First-principles data

Calculations on NbZn16 [Cmcm] with rev-vdW-DF2 yield a highest phonon frequency, without LO-TO splitting of 236 cm-1, a zero-point energy of 0.024 eV/atom and a vibrational entropy at 298 K per mole of formula units of 688.1 J/(mol K).